Computed values

formula	space group	system	method	minimum Cu–As interatomic distance in charge state +1 [Å]
luzonite Ga3AlAs4	P-43m	interstitial Cu, an ordered alloy	DD-RSH-CAM	2.51